Simulation summary

[optB88-vdW] HfZrSe4, nanosheet: computed band-gap energy = 0.54 eV
[r2SCAN] tetragonal PbFe2SnO6 (space group P4/mmm): computed band-gap energy = 0.00 eV
[HSE06+D4] monoclinic In2GaN3 (space group Cm), uniaxially strained by +2.4% along [001]: computed band-gap energy = 0.96 eV
[HSE06] monoclinic Sc2Si2O7 (space group C2/m), with the lattice vectors of Er2Si2O7: computed band-gap energy = 5.67 eV
[r2SCAN] Zn2SSe (space group P-4m2), +0.8% biaxial strain in the (110) plane: computed band-gap energy = 1.97 eV
[PBE] ZrSi (space group P63/mmc), -1.6% biaxial strain in the (0001) plane: computed band-gap energy = 0.00 eV [experiment: unstrained ZrSi (phase not stated): band gap 0 eV (metallic, no gap)]
[r2SCAN] tetragonal NiAgCu2 (space group I-4m2), uniaxially strained by -2.4% along [110]: computed band-gap energy = 0.00 eV
[HSE06@PBE] orthorhombic SiC (space group Amm2), +2% biaxial strain parallel to (001): computed band-gap energy = 1.06 eV [experiment: unstrained SiC (α (hexagonal), P63mc): band gap 3.0 eV]